Crystal; Theory; Remark; Decadic logarithm of the reaction rate constant in cm³ per molecule per second at 100 °C in the high-pressure limit; Decadic logarithm of the reaction rate constant in cm³ per molecule per second at 200 °C in the high-pressure limit; Decadic logarithm of the reaction rate constant in cm³ per molecule per second at 300 °C in the high-pressure limit; Decadic logarithm of the reaction rate constant in cm³ per molecule per second at 400 °C in the high-pressure limit
the gas-phase abstraction GeH4 + O → GeH3 + OH; transition-state theory with Eckart tunneling on ωB97M-V//ωB97X-D3(BJ); -; -10.6; -10.5; -10.5; -10.4
the gas-phase abstraction SiCl(CH3)3 + CH3 → SiCl(CH2)(CH3)2 + CH4; transition-state theory with Eckart tunneling on PW6B95-D3(BJ)//ωB97X-D3(BJ); -; -17.6; -16.7; -16.1; -15.6
gas-phase protolysis SiH3N(CH3)2 + CH3CH(CH3)OH → SiH2(N(CH3)2)(OCH(CH3)2) + H2; transition-state theory with Eckart tunneling on r²SCAN-D4//ωB97X-D3(BJ); the same calculation in ωB97M-V missed its lab check on rates; -29.0; -26.4; -24.6; -23.3
homogeneous gas-phase protolytic reaction between Zn(C2H5)(OH) and H2O producing Zn(OH)2 and C2H6; transition-state theory with Eckart tunneling on ωB97M-V//ωB97X-D3(BJ); this method missed its lab check on rates; -25.4; -23.0; -21.4; -20.1